Calculated properties

Task: estimate the r2SCAN+D3(BJ) result for a neutral C vacancy (site 1 of 3) in Zr7C3N4 (space group Cm) (42-atom cell).
Answer: density of states within about 0.4 eV of the Fermi energy 0.259 states/eV per atom